DFT results

Compound  Symmetry  Case  Method  Net spin moment of the cell [μB]  Largest spin moment on one atom [μB]
GaAl₂BN₄  Aem2, orthorhombic  neutral Vac_Ga, simulation box of 32 atoms  PBEsol+D3  3  0.250
magnesium hafnium nitride Mg₄HfN₄  P-43m, cubic  C_N, site fraction 1/16  DFT-PBEsol  0.998  0.296